Calculated properties

compound	case	theory	remark	in-plane infrared intensity I_x + I_y per cell [km/mol]
hydroxylated α-cristobalite SiO2(101) (single silanols, 4.9 OH/nm²)	band of the bend of OH bonded to Mg and Si (one mode per cell) at the reacting site after the step O-SiMe3* + MgCp2 → O-Mg(C5H5)* + Si(C5H5)Me3 (earlier: SiMe3(NMe2) binds at O-H and loses NMe2 as HNMe2), 1.6 nm² cell	PBEsol	not checked against measurements; the product may have lower forms; rough, from few k-points	400